compound & space group & system & expt. & theory & remark & highest optical phonon frequency at Γ [cm⁻¹] \\
\hline
wurtzite CdSe & P6$_{3}$mc & (0001) plane strained biaxially by +2.4%, remaining dimensions unchanged & - & r²SCAN & without LO-TO splitting & 173 \\
TiSiO$_{4}$ & Cmmm & +3% axial strain in the [001] direction & - & PBEsol & without LO-TO splitting & 842 \\
Ge & P6$_{3}$/mmc & - & Ge (diamond, Fd-3m): highest zone-centre phonon 300.7 cm⁻¹ (single crystal, 298 K, Raman scattering) & r²SCAN & without LO-TO splitting & 106 \\
MoSe2 & - & sheet, +1% biaxial strain in its plane & - & PBE & without LO-TO splitting & 341 \\